Formula & Case & Theory & Remark & ¹⁷O NMR quadrupolar coupling parameter C_Q [MHz] \\
\hline
low-density a-InGaZnO4 model with ρ = 5.53 g·cm⁻³ & O atom (bonded to 2 In and 3 Zn; 3.34 Å from the defect) at interstitial H (charge +1; as a hydroxyl; nearest metals Ga at 2.4 Å, Ga at 2.6 Å, Zn at 2.6 Å, Zn at 2.9 Å and Ga at 3.0 Å) & LAK on r2SCAN geometries & such values missed their lab check; a learned potential made the glass & -1.29 \\